Computed values

wurtzite GaN in P63mc, Mn on Ga's site next to Si on Ga's site, charge +1, spin 2, about Cs symmetry, nucleus: Ga with 4 N at 1.94 to 1.98 Å, 3.19 Å from the atom with the most spin by r²SCAN on HSE06 geometries => ⁶⁹Ga quadrupole coupling constant 8.53 MHz, site spin magnetisation (Voronoi-cell integration) 0.006 electrons